According to TPSSh, LiAgB2S4 in I-4, no. 82 (+3.38% shear deformation between [110] and [001]) has a computed smallest direct gap of 3.228 eV.
At the HSE06 level, ZnBH5 in C2/c, no. 15 shows a lattice constant a of 6.297 Å, a cell length b of 7.031 Å, a unit-cell edge length c of 6.035 Å, a crystallographic density D_x of 2.259 g/cm^3, an average nearest-neighbour interatomic distance of 1.351 Å and a conventional-cell β of 116.6 °.
According to LDA, NbRu2Al in Pm-3m, no. 221 has a density of states within about 0.4 eV of the Fermi energy of 0.343 states/eV per atom.
At the PBEsol+DMFT level, Ca2CuO3 (dicalcium cuprate) in Immm, no. 71 shows a largest long-lived d-shell local moment in the paramagnetic state of 0.751 μB and a maximum short-time (τ = 0) d-shell moment of 0.906 μB.
At the PBEsol level, SrTaBr7 in P2_1/m, no. 11 (remark: doubtful: the cells may differ in a second way, such as a distortion that only some of them made, so their differences needn't come from the stated change) shows a hole effective mass (harmonic mean over directions) of 3.279 mₑ.
At the TM level, ZrFePb2O6 in Fm-3m, no. 225 (remark: doubtful: it includes the strain energy of another functional's geometry) shows a formation enthalpy of -1.92 eV per atom.
According to r2SCAN, NaMoGa2F6 in Fm-3m, no. 225 has a magnetization M of 0.30 Bohr magnetons per atom.
According to r²SCAN+rVV10, Tl2SnF2Cl4 in C2/m, no. 12 (-2% (001) biaxial strain) has a computed band gap E_g of 3.21 eV.